First-principles data

a-InGaZnO4 (low density, 4.75 g/cc), Ga atom (bonded to 4 O; 3.92 Å from the defect) at interstitial H (charge -1; as H on metal; nearest metals Zn at 1.7 Å, In at 2.2 Å, In at 2.2 Å, Ga at 2.9 Å and In at 3.3 Å) by r2SCAN (remark: not checked against measurements; a learned potential made the glass; usually not the lowest form at this charge; includes a lasting rearrangement of the glass; without the cell's charged background, about 0.2 eV higher per unit of positive charge; with the core hole its sign may differ) -> initial-state Ga 1s binding-energy shift (relative to its element's mean in the defect-free film) -0.39 eV, initial-state Ga 1s binding-energy shift (relative to the same atom without the defect) -0.03 eV